Within r²SCAN, tetragonal Ba₂Mg₃In₄Al (space group #115) is found to have an average atomic basin volume of barium from Bader analysis of 30.2 Å3, an average atomic basin volume of magnesium from Bader analysis of 10.0 Å3, an average atomic basin volume of indium from Bader analysis of 43.0 Å3 and an average atomic basin volume of aluminum from Bader analysis of 24.5 Å3.
Within r2SCAN+rVV10, monoclinic Cs₂HgIBr₃ (space group #11) is found to have an average atomic basin volume of cesium from Bader analysis of 39.4 Å3, an average atomic basin volume of mercury from Bader analysis of 25.9 Å3, an average atomic basin volume of iodine from Bader analysis of 53.3 Å3 and an average atomic basin volume of bromine from Bader analysis of 41.9 Å3.
Within r²SCAN, tetragonal Ag₄Au₄Bi (space group #139) is found to have an average atomic basin volume of silver from Bader analysis of 17.0 Å3, an average atomic basin volume of gold from Bader analysis of 19.7 Å3 and an average atomic basin volume of bismuth from Bader analysis of 22.1 Å3.
Within r²SCAN, cubic CoRuZnSn (space group #216) is found to have an average atomic basin volume of cobalt from Bader analysis of 12.6 Å3, an average atomic basin volume of ruthenium from Bader analysis of 17.6 Å3, an average atomic basin volume of zinc from Bader analysis of 11.4 Å3 and an average atomic basin volume of tin from Bader analysis of 15.7 Å3.
Within r2SCAN+U+rVV10, monoclinic SrMnInCl₅ (space group #15) is found to have an average atomic basin volume of strontium from Bader analysis of 18.8 Å3, an average atomic basin volume of manganese from Bader analysis of 14.3 Å3, an average atomic basin volume of indium from Bader analysis of 33.2 Å3 and an average atomic basin volume of chlorine from Bader analysis of 36.0 Å3.
Within r2SCAN+rVV10, monoclinic Au₄In₂Bi₃ (space group #12) is found to have an average atomic basin volume of gold from Bader analysis of 24.1 Å3, an average atomic basin volume of indium from Bader analysis of 19.8 Å3 and an average atomic basin volume of bismuth from Bader analysis of 28.3 Å3.
Within r2SCAN+U, double perovskite Ba₂CoMoO₆ is found to have an average atomic basin volume of barium from Bader analysis of 21.0 Å3, an average atomic basin volume of cobalt from Bader analysis of 9.1 Å3, an average atomic basin volume of molybdenum from Bader analysis of 8.3 Å3 and an average atomic basin volume of oxygen from Bader analysis of 12.3 Å3.
SrY2Si2S8 (space group Cc) was studied in r²SCAN, where its average atomic basin volume of strontium from Bader analysis equals 19.5 Å3, its average atomic basin volume of yttrium from Bader analysis equals 15.2 Å3, its average atomic basin volume of silicon from Bader analysis equals 5.3 Å3 and its average atomic basin volume of sulfur from Bader analysis equals 30.0 Å3.
Cs2TiCl2F4 (space group C2/m) was studied in r2SCAN+rVV10, where its average atomic basin volume of cesium from Bader analysis equals 35.9 Å3, its average atomic basin volume of titanium from Bader analysis equals 7.0 Å3, its average atomic basin volume of chlorine from Bader analysis equals 30.2 Å3 and its average atomic basin volume of fluorine from Bader analysis equals 16.2 Å3.
tetragonal SrTaRuAs₂ (space group #119) was studied in r²SCAN, where its average atomic basin volume of strontium from Bader analysis equals 19.3 Å3, its average atomic basin volume of tantalum from Bader analysis equals 15.0 Å3, its average atomic basin volume of ruthenium from Bader analysis equals 19.9 Å3 and its average atomic basin volume of arsenic from Bader analysis equals 25.7 Å3.
nadorite (PbSbO₂Cl) was studied in r²SCAN, where its average atomic basin volume of lead from Bader analysis equals 21.6 Å3, its average atomic basin volume of antimony from Bader analysis equals 18.6 Å3, its average atomic basin volume of oxygen from Bader analysis equals 13.3 Å3 and its average atomic basin volume of chlorine from Bader analysis equals 28.0 Å3.
monoclinic Cr(BF₄)F (space group #15) was studied in r2SCAN+U, where its average atomic basin volume of chromium from Bader analysis equals 10.9 Å3, its average atomic basin volume of boron from Bader analysis equals 1.0 Å3 and its average atomic basin volume of fluorine from Bader analysis equals 15.7 Å3.